At the LC-ωPBE-D3(BJ)/SMD//B3LYP-D4 level, the aqueous cleavage of the Si-H bond of Si(OSiH3)(SiH3)2-H (a cluster model of silicon's native oxide) by acid hydrolysis with H3O⁺ (3 more waters included explicitly, 1 mol dm⁻³ etchant, proceeds directly with no adduct) (remark: this method missed its lab check; a structure keeps a stray imaginary mode; probably too high, as the hydronium must stay beside the bond) shows a Gibbs energy barrier at 25 °C (largest rise from the reactants or any minimum reached first) of 128.7 kJ/mol and a log10 of the Eyring rate per bond in s⁻¹ (25 °C, 1 mol/L of etchant) of -9.8.
At the r²SCAN+rVV10 level, the reaction Si-C + H2S → Si-SH + H-C of one molecule with one Si-C bond in Si40O40N18C10H14 model of amorphous SiOCN with 11 at.% hydrogen (Si–C scission at a site chosen as representative, 1.86 Å bond, target Si bound to 2 O, 1 N and 1 C, leaving-group C to 2 H and 2 Si at 109°, 110° and 112° to the cleaved bond) (remark: this method missed its lab check on reaction energies; the glass is a bond-switching model) shows a free energy of reaction (each gas at 1 bar, 25 °C) of 0.70 eV, a free energy of reaction (each gas at 1 bar, 400 °C) of 1.32 eV and a free energy of reaction (each gas at 1 bar, 900 °C) of 2.10 eV.
According to DFT-HSE06, the P(Si)–Mg(Si) pair in beta-Si3N4 (ground-state structure at each charge state q) (remark: the supercell may bias an open shell's anisotropy; not checked against measurements) has a lowest principal value of the elastic dipole (positive if it expands the crystal) (charge +1, Fermi level at the valence band top) of 8.9 eV, a middle principal value of the elastic dipole (positive if it expands the crystal) (charge +1, Fermi level at the valence band top) of 10.5 eV and a highest principal value of the elastic dipole (positive if it expands the crystal) (charge +1, Fermi level at the valence band top) of 12.6 eV.
According to r²SCAN+rVV10, an MFM capacitor at V = 0 (film: Pca21 HfO2 (111), both electrodes: Ru (0001)) (6 cation planes thick, hcp Ru strained to fit the film, abrupt single-domain model, polarization counted from cubic fluorite, with 1/2 O removed for each outermost cation at its top interface, polarized toward the top interface) (remark: not checked against measurements; includes any change in the interface's reconstruction) has an energy change from the stoichiometric interface (relative to O2 at 0 K, uncorrected) of 3.90 eV per O removed.
At the PBEsol on HSE06 geometries level, the Zr(Hf)–Y(Hf) pair in polar orthorhombic HfO2 (Pca21) (charge 0, spin 1/2, about C1 symmetry, nucleus: Hf with 7 O at 2.02 to 2.22 Å, 2.2 Å from the atom with the most spin) (remark: the electron may be partly the host's own) shows a net spin on the atom (in its Voronoi cell) of -0.011 electrons.
According to DFT-r2SCAN, Au diffusion along the coincidence interface between Ir (111) and the O-terminated (0001) face of α-quartz SiO2 (13:4 supercell match, relative rotation 13.9°, with the strain (-0.4% and -0.4%) applied to SiO2) (remark: this method missed its lab check; an idealized interface) has an energy of the substitutional Au above the most stable state of Au there of 0.00 eV, an energy of the pair of substitutional Au and a vacancy on Ir sites above the most stable state of Au there of 0.07 eV and an energy of the Au interstitial or interstitialcy above the most stable state of Au there of 1.03 eV.
According to RPBE//rev-vdW-DF2, the reaction Ti(NH2)Cp2* → TiCp2(NH)* + H* on N/Ti-terminated TiN(100) (remark: this method puts whole depositions too far uphill) has a reaction energy (each species adsorbed separately) of 0.36 eV.
According to r²SCAN+rVV10, AlMe2(OiPr) adsorbed on hydroxylated bixbyite In2O3(111), with 3.4 bridging OH per nm² (coverage 0.56 per nm², intact) (remark: not checked against measurements; counts from the monomer, though the vapour can be largely dimers) has an adsorption energy (negative if bound) of -3.08 eV.
At the B3LYP-D4/C-PCM level, TS1 for aqueous H3PO4-assisted Ge–Si hydrolysis of the SiGe model cluster GeH(SiH3)(OH)-SiH3 (3 further explicit waters, etchant at 1 mol/L, direct path with no adduct; at this point: Ge-O forms, Ge-Si breaks and H transfer) shows a Ge-Si distance (bond to the leaving group) of 3.498 Å, a magnitude of the imaginary frequency of 62 cm-1, a Ge-O distance (forming bond) of 1.850 Å and an angle between the forming bond and the bond to the leaving group of 170 degrees.
At the PBEsol ΔSCF on r²SCAN+rVV10 geometries level, a C atom (in C2H6Ga; bonded to 3 H and Ga; one of 2 alike) of reacted GaMe3 (split into C2H6Ga (on Ge) and CH3 (on Ge)) on germanium (100) surface in the 2×1 reconstruction with one hydrogen atom bonded to each dimer atom (coverage = 0.78/nm2) (remark: not checked against measurements; other products may be lower) shows a core-level C 1s binding-energy shift (relative to C bonded to 3 H and Ga in gaseous GaMe3) of -1.03 eV.
At the r²SCAN+rVV10 on rev-vdW-DF2 geometries level, an ordered monolayer of the amine C4H11N (R-NH2 → RNH2*, R = butyl) on bare rutile SnO2(110) (3.11 molecules per nm², 2 per cell) (remark: not checked against measurements; sensitive to the slab's thickness) shows a reaction energy per molecule (from the uncoated surface and the gas, negative if favourable) of -2.22 eV.
According to rev-vdW-DF2, N loss from adsorbed N2O to give NO* and N* on Mo(110) after preadsorption of 2.3 C5H5 per nm² (lateral cell area: 1.75 nm²) (remark: this method missed its lab check on clean surfaces' barriers; the clean surface's cell may differ in width; the clean surface's value is doubtful) has an energy of the transition state less that on the clean surface, both relative to the gas of -0.40 eV.
At the DFT-PBEsol level, the band of the umbrella of CH3 bonded to Si (3 modes per cell) at the reacting site before the step O-SiMe3* + Al2Me6 → O-Al2Me5* + SiMe4 (earlier: SiMe3(NMe2) binds at O-H and loses NMe2 as HNMe2) on hydroxylated (101) face of α-cristobalite SiO2 with 4.9 OH nm⁻² present as single silanols (A_cell = 1.6 nm²) (remark: not checked against measurements) shows an infrared intensity (per cell, field normal to the surface) of 24 km/mol.
According to DFT-r2SCAN, Cl occupying the oxygen site in underdense a-InGaZnO4 (ρ = 5.53 g cm⁻³) (where the host O had one 1.87 Å bond to Ga and three bonds to In of 2.11, 2.24 and 2.42 Å) (remark: a learned potential made the glass; not checked against measurements; one site in one model; includes a lasting rearrangement of the glass) has a Fermi level, counted upwards from the conduction band minimum, at which the ion takes two electrons and parts into a neutral O vacancy and a distant ion (charge +1) of 0.45 eV.
At the HSE06 (relaxed in HSE06) level, H interstitial in amorphous In-Si-O (In:Si = 14:1) (per-site values, averaged) (remark: a learned potential made the glass; not checked against measurements; the RPA puts such levels lower in energy; some of its traps are shallow in r2SCAN, and may ionise in a larger cell) shows a transition level below conduction band (+1/-1) of -1.18 eV and a transition level below conduction band (+1/-1, after any downhill hop at each charge) of -1.18 eV.
According to DFT-HSE06, wurtzite ZnO with Ca on 50% of the cation sites (stress-free, one quasi-random Zn24Ca24O48 cell, single domain) (remark: the same calculation in r2SCAN+rVV10 missed its lab check; uncertain, as one strain is very soft) has a piezoelectric constant d33 of 115.3 pm/V, a piezoelectric constant d31 of -42.5 pm/V and a piezoelectric constant d15 of -4.9 pm/V.
According to DFT-r2SCAN, a Li(C) center in C (Fd-3m) (total spin moment of 1 μB in the -2 charge state and 0 μB in the -3 charge state) (remark: an unsure charge correction) has a mass-weighted displacement ΔQ between the charge states (-2/-3) of 0.59 amu^½ Å and a largest displacement of an atom between the charge states (-2/-3) of 0.16 Å.
According to RPBE, a C dangling bond (backed by three Si, a C adatom over a second-layer C) near the interface of SiO2 on the polar faces of 4H-SiC (0.5 Å into the amorphous SiO2 from interface 1, the Si face, (0001), of 4H-SiC against SiO2, total charge 0, reaction: C• + H2 → C-H + H) (remark: one path at one site in one model; the same calculation in HSE06 missed its lab check) has a reaction energy from separated reactants to separated products of 0.13 eV.
According to r²SCAN on r²SCAN+rVV10 geometries, the reaction Si-N + HCl → Si-Cl + H-N of one molecule with one Si-N bond in silicon-rich hydrogenated amorphous silicon nitride (SiN:H) with 13% H (modelled as Si52N56H16) (lowest found in a search over such bonds) (remark: the same calculation in r2SCAN+rVV10 missed its lab check on reaction energies; the glass is a bond-switching model) has a reaction energy (from the free gas and the empty glass, negative if favourable) of -0.65 eV.
At the rev-vdW-DF2 level, an ordered monolayer of the phosphonic acid C11H25O3P (R-PO(OH)2 → RPO3H* + H*, R = undecyl, H* on a surface anion) on clean GaN(10-10) (remark: this kind of calculation missed its lab check; at one density or more, protons moved, so the layer isn't quite the equation's product) shows a packing density with the lowest energy per molecule (out of 2.43, 3.04 and 4.06) of 3.04 molecules/nm².
At the RPBE//rev-vdW-DF2 level, the Al(Me-amd)I2 adsorbate on Al-terminated NiAl(100) (Me-amd: N,N'-dimethylacetamidinate) (remark: the same calculation in rev-vdW-DF2 missed its lab check on binding energies; a bond is so stretched that an adsorbate may be little more than its pieces) shows a harmonic free energy of adsorption at 10 Pa (200 °C) of 0.26 eV, a harmonic free energy of adsorption at 10 Pa (300 °C) of 0.62 eV and a harmonic free energy of adsorption at 10 Pa (400 °C) of 0.96 eV.
At the binary-encounter-Bethe (BEB) theory on Hartree-Fock orbitals with an ωB97M-V threshold level, gaseous AsMe (name: methylarsenic) (remark: this method missed its lab check) shows a peak total electron-impact ionization cross section of 7.42 Å².
At the optB88-vdW//rev-vdW-DF2 level, the reaction SiCl3OC(CH3)(CHC(CH3)(O))* → acac* + SiCl3* on Ni/Si-terminated NiSi(010) (axes b < a < c) (acac: acetylacetonate) (remark: the same calculation in rev-vdW-DF2 missed its lab check; a lower, chelated state may have been missed; the path may rise further; only an estimate, as no saddle converged) shows an activation barrier from the adsorbed reactant of 0.47 eV.
According to LDA on r²SCAN+rVV10 geometries, a free-standing ZrO2 slab (parent phase: polar orthorhombic Pca21, orientation: (011), cation layers: 8) (polar axis along c, 3 H2O adsorbed on each surface and 1 H⁺ transferred from the positive to the negative surface per 38 Å² cell) (remark: not checked against measurements; the bare film is only metastable) has an energy change from the bare film (per cell, taking up H2O, negative if favorable) of -10.866 eV.